With HSE, we obtain for a (100) slab of Be2 Ca1 N2 (#140) (5.5 Å thick layer) an ionization energy of 5.3 eV.

Calculations on a (11-20) slab of Cd2 Se3 Te1 Zn2 (#160) (8.4 Å thick layer) with HISS+SOC yield an ionization energy of 6.2 eV.